First-principles data

interstitial H near the interface of Al2O3 on In-terminated InP(001), 9.1 Å into the InP from interface 1, the upper cation-terminated (001) face of InP against Al2O3, bonded to 1 P at charge +1, bonded to 1 In at charge -1; HISS (remark: one site in one model; its depth differs with its charge; the same calculation in HSE06 missed its lab check); ε(+1/-1) − E_VBM, InP: 1.50 eV
an In vacancy near the interface of pseudomorphic In0.5Ga0.5As on InP(001), 5.1 Å into the In0.5Ga0.5As from interface 1, at a site bonded to 4 As; HSE06 (remark: one site in one model; the defect moves or rebonds away from this site; not converged with the cell's size; this method missed its lab check); ε(+1/-2) − E_VBM, InP: 0.95 eV; EC − Et (+1/-2, InP): 0.37 eV
a P vacancy near the interface of HfO2 on In-terminated InP(001), 2.0 Å into the InP from interface 2, the lower cation-terminated (001) face of InP against HfO2, at a site bonded to 4 In; HISS (remark: one site in one model; includes a wider rearrangement of the stack; the same calculation in HSE06 missed its lab check); ε(+1/0) − E_VBM, InP: 1.35 eV; ε(0/-1) − E_VBM, InP: 1.45 eV